α-quartz SiO2 (P3221), Ge on Si's site next to interstitial Cu, in its lowest form at each charge
functional: DD-r²SCAN
remark: the supercell may bias an open shell's anisotropy; not checked against measurements
sensitivity of the defect formation energy to biaxial tensile strain in the (001) plane, charge state +2, electron chemical potential at the VBM: -39 meV/%
strain derivative of the defect formation energy for uniaxial stress along [100] (tensile strain positive), charge state +2, EF at the VBM, minimum over defect orientations: -49 meV/%
upper limit over orientations of the formation energy vs. tensile strain slope, uniaxial stress along [100], charge +2, Fermi energy at the valence band edge: 10 meV/%